DFT results

HISS gives an O vacancy with 2 N in place of 2 O beside it near the interface of amorphous Al2O3 on amorphous SiO2 (0.6 Å into the amorphous Al2O3 from interface 1) (remark: one site in one model; a lower structure may be missing; includes a wider rearrangement of the stack; not checked against measurements) an energy of the passivating reaction with atom exchange against N$_{2}$ and O$_{2}$ molecules (negative when exothermic), Fermi level mid-gap in amorphous Al$_{2}$O$_{3}$ of 7.07 eV.

r2SCAN meta-GGA predicts that a V_O complex with 2 N replacing 2 neighboring O, near the a-HfO$_{2}$/a-In$_{2}$O$_{3}$ interface (1.0 angstroms inside the HfO$_{2}$ (amorphous) from interface 1) (remark: one site in one model; a lower structure may be missing; involves a charge at which two N have bonded as N2 or its anion; the defect moves or rebonds away from this site; an unsure charge correction; its depth differs with its charge; not checked against measurements) has an energy of the passivating reaction with atom exchange against N$_{2}$ and O$_{2}$ molecules (negative when exothermic), Fermi level mid-gap in amorphous In$_{2}$O$_{3}$ of 2.65 eV.

HSE06 hybrid DFT gives an O vacancy with 2 N in place of 2 O beside it near the interface of amorphous SiO2 on amorphous InGaZnO4 (0.7 Å into the amorphous InGaZnO4 from interface 2) (remark: one site in one model; a lower structure may be missing; its depth differs with its charge; not checked against measurements) an energy of the passivating reaction with atom exchange against N$_{2}$ and O$_{2}$ molecules (negative when exothermic), Fermi level mid-gap in amorphous InGaZnO$_{4}$ of 9.55 eV.

r2SCAN meta-GGA predicts that an O vacancy with 2 N in place of 2 O beside it near the interface of monoclinic HfO2(001) on amorphous SiO2 (0.7 Å inside the m-HfO$_{2}$ layer, measured from interface 1) (remark: one site in one model; not checked against measurements) has a passivation reaction energy (negative if exothermic) exchanging atoms with N2 molecules and O2 molecules (Fermi level at mid-gap of monoclinic HfO2) of 7.19 eV.